Simulation summary

At the r2SCAN level, a Zn atom (neighbours O at 1.92, 2.10 and 2.11 Å; H at 1.58 Å; nearest metal Ga at 2.94 Å; 1.58 Å from the defect) at an O vacancy holding one H (charge -1; as H on metal; the missing O was bonded to 1 Ga and 3 Zn; nearest metals Zn at 2.0 Å, Ga at 2.0 Å, In at 2.1 Å, Zn at 2.8 Å and Ga at 2.9 Å) in a-InGaZnO4 cooled at a rate of 3 × 10¹² K/s (remark: not checked against measurements; a learned potential made the glass; metals trap two of the electrons, and in HSE06 such forms are almost never as stable as charge +1; without the cell's charged background, about 0.2 eV higher per unit of positive charge; with the core hole its sign may differ) shows a Zn 1s binding energy shift in the initial-state approximation, relative to the Zn mean in the pristine film of 0.63 eV and an initial-state Zn 1s core-level shift (CLS) from the same atom's binding energy in the pristine structure of 0.32 eV.